Simulation summary

Compound & Space group & Functional & Remark & E$_{f}$ [eV/atom] \\
\hline
MgAu2F8 & C2/m & DFT-LDA & - & -1.79 \\
Cd$_{2}$MnCl$_{6}$ & P$\bar{3}$1m & r2SCAN+rVV10 & - & -1.51 \\
Na$_{3}$Pd & I4/mmm & MACE-MPA-0 (machine-learned potential) & - & -0.03 \\
Mg$_{3}$Y$_{3}$IrSi$_{2}$ & P$\bar{6}$2m & HSE06 hybrid DFT & doubtful: it includes the strain energy of another functional's geometry & -0.73 \\
Sn$_{2}$PtS$_{4}$Se$_{2}$ & C2/m & r2SCAN meta-GGA & doubtful: it includes the strain energy of another functional's geometry & -0.51 \\
ScSnTe$_{3}$ & P$\bar{3}$1m & r2SCAN+D3(BJ) & - & -0.77 \\
BeCd$_{3}$TeSe$_{3}$ & R3m & HSE06 hybrid DFT & - & -0.69 \\
Ba$_{2}$Al$_{3}$Ge & P$\bar{6}$m2 & revTPSS & doubtful: it includes the strain energy of another functional's geometry & -0.32 \\
CaMoS$_{4}$ & I4$_{1}$/a & GGA-PBEsol & - & -0.87 \\
MgPt$_{2}$In & I4/mmm & GGA-PBEsol & - & -0.67 \\
CaAlSi & Cmcm & revTPSS & doubtful: it includes the strain energy of another functional's geometry & -0.38 \\
ordered ZnSe$_{0.5}$Te$_{0.5}$ & I$\bar{4}$2d & PBEsol+D3(BJ) & doubtful: it includes the strain energy of another functional's geometry & -0.31 \\
RbPbTlBr$_{6}$ & P312 & r2SCAN+rVV10 & - & -1.24 \\
InAl2NP2 & I-4m2 & WC & doubtful: it includes the strain energy of another functional's geometry & -0.52 \\
CaZn$_{5}$As$_{4}$ & P$\bar{3}$m1 & DFT-LDA & - & -0.34 \\
Ta$_{4}$Mo$_{3}$ & P6/mmm & GGA-PBEsol & - & 0.00 \\
Be$_{2}$CdSe$_{3}$ & Cc & rSCAN & doubtful: it includes the strain energy of another functional's geometry & -0.84 \\
Li$_{2}$TeI$_{4}$Br$_{2}$ & C2 & SCAN & doubtful: it includes the strain energy of another functional's geometry & -0.97 \\
SrAgSi3 & I4mm & HSE06 hybrid DFT & - & -0.15 \\
MgTa$_{2}$C & P6$_{3}$/mmc & MACE-MPA-0 (machine-learned potential) & - & -0.29 \\
KLaZr$_{2}$O$_{6}$ & Imm2 & TPSS & doubtful: it includes the strain energy of another functional's geometry & -3.24 \\
VRh$_{2}$Ga & Fm$\bar{3}$m & rSCAN & - & -0.58 \\
Ti$_{2}$Pt$_{2}$GeSn & R3m & rSCAN & - & -0.93 \\
Ag$_{5}$Pd & R32 & DFT-LDA & - & -0.03 \\